[DFT (r2SCAN)] LaCuAl2Si [I4mm, tetragonal]: optical dielectric constant (real part, 633 nm) = 2.1, imaginary part of the relative permittivity at 633 nm = 20
[DFT (r2SCAN)] YMn2Al2C [P4/mmm, tetragonal]: optical dielectric constant (real part, 633 nm) = -2.0, imaginary part of the relative permittivity at 633 nm = 19
[DFT (r2SCAN)] Tb5Tl3 [P63/mcm, hexagonal]: optical dielectric constant (real part, 633 nm) = 1.1, imaginary part of the relative permittivity at 633 nm = 19
[DFT (r2SCAN)] Ca3Mg2Zn [P4/mmm, tetragonal]: optical dielectric constant (real part, 633 nm) = -7.0, imaginary part of the relative permittivity at 633 nm = 9.7
[DFT (r2SCAN)] Ta2NbB4 [Immm, orthorhombic]: optical dielectric constant (real part, 633 nm) = -1.7, imaginary part of the relative permittivity at 633 nm = 18
[DFT (r2SCAN)] CaRhZn [Imma, orthorhombic]: optical dielectric constant (real part, 633 nm) = -6.8, imaginary part of the relative permittivity at 633 nm = 16
[DFT (r2SCAN)] V2Mo5 [C2/m]: optical dielectric constant (real part, 633 nm) = -0.21, imaginary part of the relative permittivity at 633 nm = 28
[DFT (r2SCAN)] ordered Ba0.5Sr0.5PdTl2 [Amm2, orthorhombic]: optical dielectric constant (real part, 633 nm) = -1.6, imaginary part of the relative permittivity at 633 nm = 17
[DFT (r2SCAN)] Ta3Al2C [P4132, cubic]: optical dielectric constant (real part, 633 nm) = 3.1, imaginary part of the relative permittivity at 633 nm = 27
[DFT (r2SCAN)] La2Ni5Ga3 [Ibam, orthorhombic]: optical dielectric constant (real part, 633 nm) = -7.9, imaginary part of the relative permittivity at 633 nm = 19
[DFT (r2SCAN)] CaMg14Zr [P-6m2]: optical dielectric constant (real part, 633 nm) = -22, imaginary part of the relative permittivity at 633 nm = 18
[DFT (r2SCAN)] TaNbMoFe [F-43m, cubic]: optical dielectric constant (real part, 633 nm) = 3.2, imaginary part of the relative permittivity at 633 nm = 51